Calculated properties

Task: estimate the r²SCAN result for Ir2SnB [Pmmn].
Answer: bulk modulus B 218 GPa

Task: estimate the r2SCAN+U result for triclinic nickel metavanadate.
Answer: bulk modulus B 108 GPa

Q: What does a photovoltaic cell's simulation (drift-diffusion, with HSE06's gap and AMSET on r2SCAN's bands) give for In₇P₅S₃ [R3m, #160] (light: lamp, lifetime: 1, gap: HSE06, bands: semilocal)?
A: The power conversion efficiency under lamp illumination is 21.4 %, the Voc under lamp light is 0.62 V, the Isc per watt of incident lamp light is 470 mA/W and the FF under lamp light is 74 %.

Q: What does r2SCAN+rVV10 give for MgZnNiPtS4 [P-1]?
A: The magnetic moment is 0.00 μ_B/atom.